Calculated properties

compound & space group & system & theory & result \\
\hline
In3Al2GaN6 & C2/m & - & TASK & CBM effective mass 0.20 m₀ \\
tetragonal BaCaZn & P4/mmm, No. 123 & - & DFT-r2SCAN & electrical resistivity at 300 K 32.4 micro-ohm cm \\
cubic Co2FeAl & Fm-3m, No. 225 & -3.6% uniaxial strain along [001] & DFT-r2SCAN & volumetric mass density 7.447 g/cc; mean distance to the closest neighbouring atom 2.442 angstrom; minimum distance from Al to its nearest neighbors 2.442 angstrom; longest Al–neighbour distance in the first coordination sphere 2.442 angstrom; ⟨ε_⊥⟩ 1.227 % \\
tetragonal HfGeSe & P4/nmm, No. 129 & - & DFT-PBEsol & enthalpy of formation -1.03 eV/atom \\
monoclinic Na2Al2SSe3 & C2, No. 5 & - & DFT-PBEsol & lowest ω_opt(Γ) (< 0 if imaginary) 62.11 cm⁻¹; ⟨ε_∞⟩ 4.702; isotropically averaged refractive index n(λ → ∞) 2.168 \\
Mo2O3 & R-3c & +0.5% uniaxial strain along [11-20] & optB86b-vdW & D(E) averaged from about 0.2 eV below to about 0.2 eV above E_F 0.157 states/eV per atom \\
trigonal InAlPAs & P3m1, No. 156 & -1.5% uniaxial strain along [1-100] & DFT-HSE06 & computed VBM–CBM gap 2.02 eV \\
hcp Au & P63/mmc & - & DFT-r2SCAN & D(E) averaged from about 0.2 eV below to about 0.2 eV above E_F 0.278 states/eV per atom; average electron speed at the Fermi level 14.00 10⁵ m/s \\